Simulation summary

wurtzite-structure AlN with an overall cation-site Y fraction of 25% and the dopants filling adjacent cation layers along c in turn, stress-free, Al36Y12N48 cell, uniform polarization reversal through the layered hexagonal structure / LDA (remark: the same calculation in r2SCAN+rVV10 missed its lab check; real films switch at far lower fields) / intrinsic coercive field from the path's steepest slope (forward): 32.4 MV/cm / intrinsic coercive field from the path's steepest slope (backward): 32.3 MV/cm
wurtzite AlN co-doped with Zn (8.33% of cation sites) and Ti (8.33% of cation sites), (0001) film at 0% biaxial strain, one quasi-random Al40Zn4Ti4N48 cell, uniform polarization reversal through the layered hexagonal structure / GGA-PBEsol (remark: the same calculation in r2SCAN+rVV10 missed its lab check; real films switch at far lower fields) / intrinsic coercive field from the path's steepest slope (forward): 28.6 MV/cm / intrinsic coercive field from the path's steepest slope (backward): 27.8 MV/cm
polar orthorhombic ZrO2 (space group Pca2_1) with 6.25% of the cations replaced by Mg and 6.25% by Mo, stress-free, one quasi-random Zr28Mg2Mo2O64 cell, uniform polarization reversal through the tetragonal structure / GGA-PBEsol (remark: the same calculation in r2SCAN+rVV10 missed its lab check; real films switch at far lower fields) / intrinsic coercive field from the path's steepest slope (forward): 6.7 MV/cm / intrinsic coercive field from the path's steepest slope (backward): 7.5 MV/cm
wurtzite GaN co-doped with Mg (25% of cation sites) and W (8.33% of cation sites), stress-free, one quasi-random Ga32Mg12W4N48 cell, uniform polarization reversal through the layered hexagonal structure / GGA-PBEsol (remark: the same calculation in r2SCAN+rVV10 missed its lab check; real films switch at far lower fields) / intrinsic coercive field from the path's steepest slope (forward): 25.9 MV/cm / intrinsic coercive field from the path's steepest slope (backward): 23.0 MV/cm
N-doped Pca2₁ ZrO2 with N substituting on 3.12% of the anion sublattice and compensating O vacancies on 1.56% of O sites, (001) film at -2% biaxial strain, Zr32O61N2 cell, uniform polarization reversal through the tetragonal structure / GGA-PBEsol (remark: the same calculation in r2SCAN+rVV10 missed its lab check; real films switch at far lower fields) / intrinsic coercive field from the path's steepest slope (forward): 8.5 MV/cm / intrinsic coercive field from the path's steepest slope (backward): 6.7 MV/cm
polar orthorhombic (Pca21) Hf0.5Zr0.5O2 with Lu on 6.25% of the cation sites and compensating vacancies on 1.56% of the O sites, (111) film at 0% biaxial strain, one quasi-random Hf15Zr15Lu2O63 cell, uniform polarization reversal with the polar and spacer layers swapping roles / GGA-PBEsol (remark: the same calculation in r2SCAN+rVV10 missed its lab check; real films switch at far lower fields) / intrinsic coercive field from the path's steepest slope (forward): 10.8 MV/cm / intrinsic coercive field from the path's steepest slope (backward): 9.5 MV/cm
polar orthorhombic (Pca21) ZrO2 with Ga on 3.12% of the cation sites and V on 3.12% of the cation sites, stress-free, one quasi-random Zr30GaVO64 cell, uniform polarization reversal with the polar and spacer layers swapping roles / GGA-PBEsol (remark: the same calculation in r2SCAN+rVV10 missed its lab check; real films switch at far lower fields) / intrinsic coercive field from the path's steepest slope (forward): 6.6 MV/cm / intrinsic coercive field from the path's steepest slope (backward): 6.1 MV/cm
wurtzite AlN co-doped with In (4.17% of cation sites) and La (4.17% of cation sites), stress-free, one quasi-random Al44In2La2N48 cell, uniform polarization reversal through the layered hexagonal structure / r²SCAN+rVV10 (remark: this method missed its lab check; real films switch at far lower fields) / intrinsic coercive field from the path's steepest slope (forward): 33.3 MV/cm / intrinsic coercive field from the path's steepest slope (backward): 33.0 MV/cm
polar orthorhombic (Pca21) HfO2 with Ca on 6.25% of the cation sites and W on 6.25% of the cation sites, stress-free, one quasi-random Hf28Ca2W2O64 cell, uniform polarization reversal through the tetragonal structure / r²SCAN+rVV10 (remark: this method missed its lab check; real films switch at far lower fields) / intrinsic coercive field from the path's steepest slope (forward): 11.0 MV/cm / intrinsic coercive field from the path's steepest slope (backward): 12.5 MV/cm
wurtzite AlN:Y with 16.7% cation substitution and Y columns running along the c axis, stress-free, Al40Y8N48 cell, uniform polarization reversal through the layered hexagonal structure / GGA-PBEsol (remark: the same calculation in r2SCAN+rVV10 missed its lab check; real films switch at far lower fields) / intrinsic coercive field from the path's steepest slope (forward): 28.0 MV/cm / intrinsic coercive field from the path's steepest slope (backward): 28.0 MV/cm
polar orthorhombic ZrO2 (space group Pca2_1) with 3.12% of the cations replaced by Mg and 3.12% by W, stress-free, one quasi-random Zr30MgWO64 cell, uniform polarization reversal with the polar and spacer layers swapping roles / r²SCAN (remark: the same calculation in r2SCAN+rVV10 missed its lab check; another path to the same state is lower; real films switch at far lower fields) / intrinsic coercive field from the path's steepest slope (forward): 9.2 MV/cm / intrinsic coercive field from the path's steepest slope (backward): 9.6 MV/cm
polar orthorhombic ZrO2 (space group Pca2_1) with 3.12% of the cations replaced by Sr and 6.25% by Nb, stress-free, one quasi-random Zr29Nb2SrO64 cell, uniform polarization reversal with oxygen crossing the cation planes, through Pbcm / r²SCAN (remark: the same calculation in r2SCAN+rVV10 missed its lab check; real films switch at far lower fields) / intrinsic coercive field from the path's steepest slope (forward): 14.6 MV/cm / intrinsic coercive field from the path's steepest slope (backward): 15.3 MV/cm